Simulation summary

When the MnP-type NiSi(010) / about 10 Å of melt-quenched TaN / MnP-type NiSi(010) junction (lowest-E of 3 small models, layers in order from the bottom up, parallel close-packed rows) is calculated with PBEsol + Landauer transport (remark: the same calculation in r2SCAN missed its lab check on sharp joins of pure metals; a learned potential made the glass), the specific resistance is 5.12 fΩ m², the mean electron reflection probability is 74.7 % and the Landauer conductance per area is 0.1459 ×10¹⁵ S/m².

When the surface reaction TiHF3* → TiF3* + H* on the Al-terminated γ-TiAl(110) surface is calculated with RPBE//rev-vdW-DF2 (remark: the saddle is mainly another motion than the bond's breaking), the activation barrier from the adsorbed reactant is 0.49 eV.

When NH3 adsorbed on Mo(110)-(2×1)-O with 0.5 ML O in threefold hollows (not dissociated, surface concentration 0.89E14 cm-2) is calculated with vdW-DF2 (remark: not checked against measurements), the adsorption energy (negative if bound) is -0.89 eV.

When a substitutional nitrogen atom in diamond (carbon) (charge 0, spin 1/2, about C3v symmetry, nucleus: C with 3 C at 1.48 Å, with the most spin) is calculated with PBEsol on HSE06 geometries, the isotropic ¹³C hyperfine coupling a is 145 MHz, the axial ¹³C hyperfine coupling b (A∥ = a + 2b) is 59.3 MHz and the net spin on the atom (in its Voronoi cell) is 0.498 electrons.